DFT results

Compound & Symmetry & Case & Method & Result \\
\hline
α-NaO3V & - & biaxially strained by -2% in the (001) plane & PBE & longest distance from Na to its first shell of neighbours 2.664 Å; strain normal to the (001) plane 0.877 % \\
NaAgIn2S4 & C2/m & at 2 GPa & PBEsol & longest distance from Na to its first shell of neighbours 2.811 Å; change in volume -2.982 % \\
alpha-HNaO & Cmcm & under uniaxial strain of -1.5% in the [100] direction & PBE & longest distance from Na to its first shell of neighbours 2.433 Å; mean transverse strain 0.387 % \\
Na2ZnBr4 & Pnma & -1.6% biaxial strain in the (001) plane & PBEsol & longest distance from Na to its first shell of neighbours 2.981 Å; strain normal to the (001) plane 1.236 % \\
NaTiSSe & Pmm2 & +1% biaxial strain in the (001) plane & LDA & longest distance from Na to its first shell of neighbours 2.796 Å; strain normal to the (001) plane -1.123 % \\
LaNaO6Ti2 & Amm2 & - & PBEsol & longest distance from Na to its first shell of neighbours 2.848 Å \\
Na2CuF4 & P21/c & +2% uniaxial strain along [010] & PBE & longest distance from Na to its first shell of neighbours 2.772 Å; mean transverse strain -0.665 % \\
As2Cl2Na3Sb & Fmm2 & - & PBEsol & longest distance from Na to its first shell of neighbours 3.587 Å \\
CuNa2P & Cmcm & under uniaxial strain of +2.4% in the [100] direction & PBEsol & longest distance from Na to its first shell of neighbours 3.323 Å; mean transverse strain -0.210 % \\
H2Na2OTe & Pm & under uniaxial strain of -1% in the [010] direction & PBEsol & longest distance from Na to its first shell of neighbours 2.636 Å; mean transverse strain 0.197 % \\
Ag2BrCl3Na2 & Pmm2 & biaxially strained by +2.4% in the (001) plane & PBE & longest distance from Na to its first shell of neighbours 3.001 Å; strain normal to the (001) plane -2.215 % \\
GeNa4O6Si & Cm & 9 GPa & PBE & longest distance from Na to its first shell of neighbours 2.500 Å; change in volume -11.33 % \\